Calculated properties

With r²SCAN+rVV10, we obtain for a bcc Nb(110)/tetragonal InGaAs2(112) [zincblende (110)] junction (remark: this method failed a lab check: work of separation) a work of separation of 2.63 J/m^2. Calculations on a fcc Al(111)/hexagonal Tc(0001) junction with r²SCAN+rVV10 yield a work of separation of 4.76 J/m^2, a minimum atom–atom distance between film and substrate of 2.68 Å and a CPD of -0.692 eV.